According to DFT-LDA, a neutral lead vacancy defect (next to 2 Se and 4 Te) in triclinic Pb7S2Se2Te3 (P-1) (relative to the pure elements, supercell of 28 atoms) (remark: doubtful: it includes the strain energy of another functional's geometry) has an E_form of 2.42 eV. According to PET-OMat-S (machine-learned potential), a neutral Ga-on-Zn antisite in Ca6ZnGa (I4/mmm) (32-atom cell, from the pure elements) has an E_form of -0.38 eV. At the PET-OMat-S+D3(BJ) (machine-learned potential) level, a neutral tellurium-on-selenium antisite in tetragonal K2Li2SeTe (P4mm) (relative to the pure elements, supercell of 48 atoms) shows an E_form of 0.45 eV. At the rSCAN level, a neutral titanium-on-molybdenum antisite in cubic Ti-Mo-Mn compound TiMoMn4 (F-43m) (relative to the pure elements, supercell of 24 atoms) (remark: doubtful: it includes the strain energy of another functional's geometry) shows an E_form of -0.72 eV. At the MS1 level, a neutral boron vacancy defect (site 1 of 2) in trigonal Ga2BP3 (P3m1) (relative to the pure elements, supercell of 48 atoms) (remark: doubtful: it includes the strain energy of another functional's geometry) shows an E_form of 2.33 eV. According to MACE-MPA-0 (machine-learned potential), a neutral magnesium-on-ruthenium antisite in hexagonal Mg3Ru3Ga2B (magnesium ruthenium gallium boride) (P-62m) (relative to the pure elements, supercell of 27 atoms) has an E_form of 0.57 eV. According to MACE-MPA-0 (machine-learned potential), a neutral carbon vacancy defect in hexagonal SnGe2C (P-6m2) (relative to the pure elements, supercell of 32 atoms) has an E_form of -1.06 eV. According to GGA-PBEsol, a neutral In interstitial in Hf4InC2As (P-6m2) (32-atom cell, from the pure elements) has an E_form of 2.34 eV. At the r²SCAN level, a neutral zirconium vacancy defect in cubic FeZrF6 (relative to the pure elements, supercell of 32 atoms) (remark: doubtful: the run may have ended in a false, metastable or unconverged electronic or spin state) shows an E_form of 10.44 eV. According to GGA-PBEsol, a neutral B interstitial in Ag6Cu5Al (Amm2) (36-atom cell, from the pure elements) has an E_form of 1.23 eV. At the GGA-PBEsol level, a neutral nickel-on-copper antisite (site 1 of 2) in tetragonal Zr2RhNiCu2In2 (P-4m2) (relative to the pure elements, supercell of 32 atoms) shows an E_form of -0.36 eV. At the PET-OMat-S (machine-learned potential) level, neutral hydrogen in an interstitial position in rhombohedral Ca-Cu-Al compound CaCu2Al (R-3m) (relative to the pure elements, supercell of 32 atoms) shows an E_form of -0.24 eV. According to GGA-PBEsol, a neutral indium-on-zirconium antisite (13-fold site) in monoclinic MgZr3Pt2PdIn2 (Cm) (relative to the pure elements, supercell of 27 atoms) has an E_form of 1.28 eV. According to r²SCAN, a neutral germanium vacancy defect (site 3 of 6) in triclinic Ge3Si (P-1) (32-atom supercell, Si-rich conditions) (remark: doubtful) has an E_form of 2.64 eV. According to GGA-PBEsol, a neutral antimony-on-indium antisite (site 7 of 8) in monoclinic In4P2AsSb (Pm) (relative to the pure elements, supercell of 32 atoms) has an E_form of 1.68 eV. At the HSE level, a neutral lanthanum vacancy defect in tetragonal LaMn2BSi2 (P4/mmm) (relative to the pure elements, supercell of 24 atoms) (remark: doubtful: it includes the strain energy of another functional's geometry) shows an E_form of 4.65 eV. At the OFR2 level, a neutral oxygen vacancy defect (5-fold site) in tetragonal Ca6VO8 (calcium vanadium oxide) (I4/mmm) (relative to the pure elements, supercell of 30 atoms) (remark: doubtful: it includes the strain energy of another functional's geometry) shows an E_form of 5.49 eV. According to GGA-PBEsol, the neutral chlorine self-interstitial in rhombohedral Tl2MnGeCl6 (R-3) (relative to the pure elements, supercell of 30 atoms) (remark: not the ground state) has an E_form of -0.01 eV. At the SevenNet-l3i5 (machine-learned potential) level, a neutral Si vacancy (site 3 of 7) in Si (P2221) (72-atom cell, from the pure elements) shows an E_form of 2.21 eV. At the PBEsol+D3(BJ) level, neutral oxygen in an interstitial position in orthorhombic SrAl2S4 (strontium aluminum sulfide) (Cccm) (relative to the pure elements, supercell of 28 atoms) (remark: doubtful: it includes the strain energy of another functional's geometry) shows an E_form of -1.24 eV. According to HSE, a neutral arsenic vacancy defect (next to 2 Nb and 4 Ta) in orthorhombic TaNbAs2 (tantalum niobium arsenide) (Imm2) (in-plane biaxial strain of -2.4%, (001)-oriented ({001} in the tetragonal setting), supercell size 36 atoms, elemental reference states) (remark: doubtful: it includes the strain energy of another functional's geometry) has an E_form of 4.33 eV. At the DFT-LDA level, a neutral titanium-on-nickel antisite in tetragonal Ti-Ni-Al compound TiNiAl2 (P4/mmm) (relative to the pure elements, supercell of 32 atoms) (remark: doubtful: it includes the strain energy of another functional's geometry) shows an E_form of 1.85 eV. At the HSE level, a neutral platinum-on-ruthenium antisite (site 2 of 4) in rhombohedral Ti-Ru-Pt-Al compound Ti2Ru4PtAl3 (R3m) (relative to the pure elements, supercell of 30 atoms) (remark: doubtful: it includes the strain energy of another functional's geometry) shows an E_form of -1.22 eV. At the DFT-LDA level, a neutral strontium vacancy defect in monoclinic SrZnC2N4 (P2_1/m) (relative to the pure elements, supercell of 32 atoms) (remark: doubtful: it includes the strain energy of another functional's geometry) shows an E_form of 8.85 eV.